First-principles data

Crystal	Case	Method	Remark	Calculated first moment of the majority-spin Ga s-derived in-gap band, measured from the VBM [eV]	Calculated minimum energy of the majority-spin Ga s impurity band in the band gap, measured from the valence-band edge [eV]	Calculated top of the majority-spin Ga s impurity band in the band gap, measured from the valence band maximum [eV]	Occupancy of the majority-spin Ga s-like gap state [%]	Localisation on Ga of the majority-spin Ga s defect level in the gap [%]
heavily gallium-doped ZnSe (F-43m, 1.4×10²¹ dopant atoms/cm³ on 6.25% of the zinc sites)	periodic dopants in charge state q = 0, undoped lattice parameters from r2SCAN, w/o SOC	LAK on r2SCAN geometries	not checked against measurements; its carriers are neither clearly free nor bound	2.27	1.97	2.34	98	36